DFT results

r2SCAN+U+rVV10 predicts that CuMgP<sub>2</sub>O<sub>7</sub> (P-1, No. 2) has a modulus of rigidity (G) of 46 GPa and an E of 114 GPa.
band alignment (HSE06, as a correction to r2SCAN+rVV10) predicts that the (0001) Bi<sub>2</sub>Te<sub>2</sub>S surface (R-3m, No. 166) has a HSE06 minimum band offset relative to rutile TiO<sub>2</sub> of -3.45 eV, a hole barrier height from rutile TiO<sub>2</sub> (HSE06) of -3.45 eV and a CBO with respect to rutile TiO<sub>2</sub> (HSE06, lowest-energy surface) of 0.50 eV.